Simulation summary

Formula, Case, Theory, Remark, Result
gas-phase dissociation Si(OMe)3(OiPr) → Si(OMe)2(OiPr) + OCH3, -, PBE0-D3(BJ)//ωB97X-D3(BJ), not checked against measurements, D_0 5.02 eV
"freestanding (0001)-oriented α-Al₂O₃ (corundum structure, R-3c) film 8 cation layers thick", "indexing cell 4.8 Å × 4.8 Å × 13.0 Å, H₂O uptake of 3 per 20 Å² per side", one-shot HSE06 on r2SCAN+rVV10 orbitals and geometries, not checked against measurements; the lowest empty level may be a vacuum state; sensitive to the arrangement of H; the k-mesh can miss a band edge, "depth of the conduction band minimum below the vacuum level, averaged over both faces 0.65 eV; calculated VBM–CBM gap (counting any surface states) 5.69 eV"
gaseous Ga(NMe2)(OH)2, -, PBE0-D3(BJ), -, Ga-N bond length (central atom to ligand) 1.795 angstrom; Ga-O bond length (central atom to ligand) 1.777 angstrom; q_IAO of the central Ga 1.19 e; Q_Bader of the central Ga 1.80 e
"clean strained Si(001)-(2×1), ε_∥ = +3.0%", "reaction GeH4(g) → GeH3* + H* (dissociative adsorption) at the two atoms of one dimer (bare Si and bare Si), in-plane supercell area 2.51 nm²", transition-state theory on HSE06-D3(BJ)//r2SCAN+rVV10, r2SCAN+rVV10 missed its lab check on barriers, "log k (base 10, s⁻¹) referenced to the adsorbed state, T = 800 °C 10.8; log k (base 10, s⁻¹) referenced to the adsorbed state, T = 1000 °C 11.0"
dissociation of adsorbed BHOC(CH₃)(CHC(CH₃)(O)) into adsorbed BOC(CH₃)(CHC(CH₃)(O)) and an adsorbed H atom on the (111) surface of Cu, -, harmonic transition-state theory on rev-vdW-DF2, this method missed its lab check on barriers, log10(k_f/s⁻¹) at 200 °C 10.0; log10(k_f/s⁻¹) at 300 °C 10.6; log10(k_f/s⁻¹) at 400 °C 11.1; log10 of the backward rate constant in site⁻¹ s⁻¹ at 300 °C and unit coverages 10.2
(111) slab in vacuum with 5 cation layers cleaved from bulk cubic HfO₂ (space group P-43m), "at -6% biaxial strain, bare, held to its symmetry", r2SCAN+rVV10, not checked against measurements, "bulk in-plane stress parallel to the 6.73 Å cell axis at the film's strain (negative if compressive) -9.74 GPa; bulk stress σ_yy at the same strain (y in-plane and perpendicular to the 6.73 Å cell edge, tension positive) -9.78 GPa; abs(σ_xy) of the bulk at equal strain (x ∥ 6.73 Å cell edge, xy = film plane) 0.04 GPa"
amorphous Ga-Zn oxide (Ga:Zn = 1:1), "O atom (neighbours Ga at 1.82 Å (which has 4 O), Ga at 1.83 Å (3 O), Zn at 2.19 Å (4 O); 1.87 Å from the defect) at an O vacancy holding one H (charge 0; as H on metal; the missing O was bonded to 1 Ga and 2 Zn; nearest metals Zn at 1.5 Å, Zn at 2.1 Å, Ga at 2.7 Å, Ga at 3.0 Å and Ga at 3.4 Å)", DFT-r2SCAN, a learned potential made the glass; this form is never the stable one in HSE06, l = 0 component of the spin population in the atom's PAW augmentation sphere 0.005 electrons; l = 1 projected spin population in the atom's PAW augmentation sphere 0.064 electrons
amorphous TiO₂ surface bearing 4.1 OH groups per nm², "reaction O-H* + Ru(tmm)(CO)3 → O-Ru(CO)3(tmm·H)* (Ru(tmm)(CO)3 = tricarbonyl(trimethylenemethane)ruthenium) at a full inhibitor layer of pyridine (bound by pyridine + H* → C5H6N*; 1.4 per nm²), 1.46 nm² surface unit cell, gas-phase pressure of 10 Pa", transition-state theory on rev-vdW-DF2//r2SCAN+rVV10, not checked against measurements; a higher saddle may lie on the way; an unconfirmed saddle; one patch of a glass that a learned potential made; the reference layer relaxed to a lower form; with estimated vibrations, "Arrhenius E_a of the reaction from the adsorbed state at 250 °C 0.99 eV; log10 k_fwd (k_fwd in s⁻¹, adsorbed reactant) at 250 °C 3.8; log10(k_rev/s⁻¹) at 250 °C 7.2; log10 of the site-normalised forward rate (s⁻¹) at 250 °C, reverse step neglected -4.8"
an isolated pair of neutral Nb and Au atoms, "lowest electronic state found, relative to the separate atoms", scalar-relativistic LDA, not checked against measurements, interaction energy at a separation of 0.35 Å 10817.3 eV; interaction energy at a separation of 0.4 Å 7434.8 eV; interaction energy at a separation of 0.45 Å 5188.6 eV; interaction energy at a separation of 0.5 Å 3683.4 eV; interaction energy at a separation of 0.6 Å 2000.0 eV; interaction energy at a separation of 0.7 Å 1160.8 eV
"MoO₂Br₂ + SiHCl₃ → MoO₂(SiCl₃)Br + HBr (silylation, gas phase)", -, PW6B95-D3(BJ)//ωB97X-D3(BJ), not checked against measurements, H(TS) − H(separated reactants) at 298 K on the singlet (S = 0) surface 166.3 kJ/mol
NBN(a) → BN(a) + N(a) on the Mo(321) facet, -, r2SCAN+rVV10//rev-vdW-DF2, not checked against measurements, "reaction energy relative to isolated adsorbed species, without coadsorbate interactions -0.20 eV"
cubic BAs, "Alᵢ, +1 charge state, 1 × 10²⁰ defects per cm³, excluding phonon scattering by free carriers", HSE06 (partly with r2SCAN force constants) + T-matrix and Boltzmann transport, "the same calculation in r2SCAN missed its lab check on dopants that give free carriers; rough, as its electronic state depends on the k-points; the force constants are rough", "lattice thermal conductivity (T = 300 K, boundary mean free path Λ_b = 20 nm) 16.0 W m⁻¹ K⁻¹; lattice thermal conductivity (T = 300 K, boundary mean free path Λ_b = 100 nm) 35.6 W m⁻¹ K⁻¹; lattice thermal conductivity (T = 300 K, boundary mean free path Λ_b = 1000 nm) 66.4 W m⁻¹ K⁻¹"
tetragonal (P42/nmc) HfO2 with Ce on 12.5% of the cation sites, "clamped to the polar phase's (111) plane at -2% biaxial strain, in its own lowest orientation, one quasi-random Hf28Ce4O64 cell", DFT-PBEsol, "not checked against measurements; the tetragonal cell is distorted, and is tetragonal only on average", shortest pseudocubic lattice parameter 5.133 angstrom; intermediate pseudo-cubic cell parameter 5.141 angstrom; maximum pseudocubic lattice parameter 5.260 angstrom
surface reaction Ta(CH₃CH(CH₂)CH₃)(CH₃)₃Cl(ads) + H(ads) → Ta(CH₃)₃Cl(ads) + CH₃CH(CH₃)CH₃(ads) on aluminum-terminated Al₃Ta(110), -, harmonic transition-state theory on optB88-vdW//rev-vdW-DF2, the same calculation in rev-vdW-DF2 missed its lab check on barriers; a lower minimum lies just before the saddle, "lg(k_f/s⁻¹) at 200 °C, site-normalised, unit coverages 6.0; lg(k_f/s⁻¹) at 300 °C, site-normalised, unit coverages 7.3; lg(k_f/s⁻¹) at 400 °C, site-normalised, unit coverages 8.1"
aqueous cleavage of the B-O bond of [B(OH)2F-OSiH3]⁻ (a cluster model of borosilicate glass) by water, "3 further explicit waters, in pure water, dissociative path", r2SCAN-D4/SMD//B3LYP-D4, this method missed its lab check; the change with temperature is unreliable, log10 of the reaction rate per bond in 1/s from the Eyring equation for pure water at 80 °C 4.3; log10 of the reaction rate per bond in 1/s from the Eyring equation for pure water at 160 °C 4.4
F_O in amorphous In-Ga-Zn-O (In:Ga:Zn = 1:3:6), "O site with d(O–Ga) = 1.93 Å and d(O–Zn) = 1.96, 1.99, 2.05 Å in the defect-free cell, ε_F at CBM, μ = ½E(F₂) and ½E(O₂)", DD-PBE0, a learned potential made the glass; not checked against measurements; one site in one model, energy of formation for charge state +1 -0.05 eV; energy of formation for charge state -1 0.86 eV
"amorphous Si₂N₂O slab bearing 1.7 NH₂, 3.4 OH and 3.4 NH per square nanometer of surface", "band of the O-H stretch of OH bonded to Si (the higher in wavenumber of 2 such; one mode per cell), 1.2 nm² per periodic cell", DFT-PBEsol, "one small patch, and a learned potential made the glass", mean internuclear distance r of the bonds taking part in the stretch 0.973 angstrom
"aqueous conversion of [MoO2F(OH)3]³⁻ (distorted octahedral, doublet) to [MoO3F(OH)]³⁻ (trigonal bipyramidal, doublet)", stoichiometry completed with H₂O(l), LC-ωPBE-D3(BJ)/SMD//B3LYP-D4 with no outer waters, not checked against measurements, standard Gibbs free energy change at 25 °C 18.7 kJ/mol
an O vacancy in amorphous In-Ga-Zn oxide (In:Ga:Zn = 1:1:2), "mean over sites, Fermi level at the conduction band minimum, against ½O2", HISS, a learned potential made the glass; not checked against measurements, energy of formation for charge state +2 4.68 eV
CH3CH2OH adsorbed on Ir(111) precovered with 11.6 F per nm², 1.03 nm² cell, rev-vdW-DF2, -, sum of net atomic Bader charges over the adsorbate 0.36 e; ΔΦ_ads -1.27 eV; highest-frequency harmonic mode of the adsorbate 3061 1/cm
cubic SrTiO₃, Ni(Sr), DFT-HSE06, -, "shortest Ni–O separation, defect charge +2 1.75 angstrom; off-center displacement of Ni (charge state +2) 1.18 angstrom; shortest Ni–O separation, defect charge +1 1.92 angstrom; off-center displacement of Ni (charge state +1) 1.10 angstrom; shortest Ni–O separation, defect charge 0 1.93 angstrom; off-center displacement of Ni (charge state 0) 1.18 angstrom"
an isolated pair of neutral Be and Co atoms, "lowest electronic state found, relative to the separate atoms", scalar-relativistic Hartree-Fock, not checked against measurements, interaction energy at a separation of 0.35 Å 626.0 eV; interaction energy at a separation of 0.4 Å 444.3 eV; interaction energy at a separation of 0.45 Å 326.0 eV; interaction energy at a separation of 0.5 Å 244.0 eV; interaction energy at a separation of 0.6 Å 139.1 eV; interaction energy at a separation of 0.7 Å 80.40 eV
gas-phase reaction BH2(OH) → BH2 + OH, -, r2SCAN-D4//PBE0-D3(BJ), not checked against measurements, bond dissociation enthalpy at 298 K 612.7 kJ/mol
O-covered NiSi₂(111) surface with Si termination (atomic O adlayer), slab cell with a surface area of 1.15 nm², optB88-vdW//rev-vdW-DF2, not checked against measurements, "E_f per adsorbate at 0.9 nm⁻² (average, referenced to O₂(g)) -2.61 eV"